DFT results

[N12] geikielite (MgTiO₃), uniaxially strained by -3.6% along [1-100]: calculated bandgap = 3.30 eV; vs expt.: unstrained MgTiO3 (R-3): band gap 3.7 eV (298 K)
[LDA] Ru2 W1 (space group No. 194): volume = 13.8 Å³ per atom